DFT-LDA predicts that a calcium-for-magnesium substitution (site 2 of 2) in Mg₄ScSe₅ (space group I4/mmm, #139) (site fraction 1/20) has a near-Fermi-level density of states (DOS, window half-width ≈ 0.4 eV) of 0.253 states/eV per atom.

DFT-LDA gives HfZr2S2Te3Se (space group Cm) a near-Fermi-level density of states (DOS, window half-width ≈ 0.4 eV) of 0.251 states/eV per atom.

MACE-MPA-0 (machine-learned potential) predicts that Hf₂NiCu₃Ga₂ (space group P3m1, #156) has a formation energy of -0.39 eV/atom.

GGA-PBEsol predicts that FeRhCo2 (space group I-4m2) has an elastic modulus C12 of 154.8 GPa, an elastic modulus C13 of 131.5 GPa, an elastic modulus C33 of 257.8 GPa, an elastic modulus C44 of 139.8 GPa, a largest local spin magnetic moment μ_spin of 2.525 μB and a VRH Poisson's ratio of 0.264.

PET-OMAD-S (machine-learned potential) gives a neutral W vacancy (4-fold site) in W2V2S5Te3 (space group Pm) (24-atom cell, from the pure elements) (remark: doubtful: it includes the strain energy of another functional's geometry) a ΔEf of 3.84 eV.

HSEsol predicts that ordered W₀.₅Mo₀.₅Ru₃ (space group P3̄m1, #164) has a calculated energy band gap of 0.00 eV.

v2-sregTM gives thorium monoantimonide (ThSb) (space group Pm3̄m, #221) a near-Fermi-level density of states (DOS, window half-width ≈ 0.2 eV) of 0.992 states/eV per atom and a mean carrier speed at the Fermi energy of 4.015 10⁵ m/s.

PET-MAD-S 1.6 (machine-learned potential) predicts that V3PN (space group Cmcm) has a formation energy of -1.07 eV/atom.